DFT results

When fluorine adatom on a clean copper (110) surface (at an adsorbate coverage of 0.93 per square nanometre) is calculated with rev-vdW-DF2, the shortest F-Cu bond length between adsorbate and surface is 1.96 Å.